compound & symmetry & system & method & remark & result \\
\hline
In3GaAl2P6 & P3m1 & - & PET-MAD-S 1.6+D3(BJ) (machine-learned potential) & - & bulk modulus 75 GPa \\
RuCu3 & P-6m2 & - & DFT (LDA) & - & density of states within about 0.2 eV of the Fermi level 0.748 states/eV per atom \\
Cu3Co & R-3m & - & PBEsol+DMFT & - & largest lasting moment of a d shell in the paramagnet 1.427 μB; largest instantaneous moment of a d shell 1.762 μB; mass enhancement of the quasiparticles 5.213 \\
HfTaNbC2 & Imm2 & biaxial ε∥ = -2%, (001) plane & DFT (r2SCAN) & - & lattice constant a 3.153 Å; lattice constant b 4.266 Å; lattice constant c 9.975 Å; density 11.79 g/cm³; mean distance to the nearest neighbour 2.168 Å; shortest distance from Ta to its first shell of neighbours 2.141 Å \\
Ti3Ir2NiAl3 & P-62m & +3% biaxial strain in the (0001) plane & r2SCAN+rVV10 & - & volume 15.1 Å³/atom \\
TaFeCoSi & F-43m & - & DFT (PBEsol) & - & magnetic moment 0.50 μB/atom \\
stannite Ag2ZnSiSe4 & I-42m & - & r2SCAN+D3(BJ)-ATM & doubtful & static dielectric constant 9.9 \\
Be2CdZn2S5 & R3m & P = 8 GPa & DFT (PBEsol) & - & lowest optical phonon at the zone centre (negative if imaginary) 35.10 cm⁻¹; mean electronic relative permittivity 6.034; long-wavelength refractive index (mean over directions) 2.457; birefringence (extraordinary less ordinary index) 0.100 \\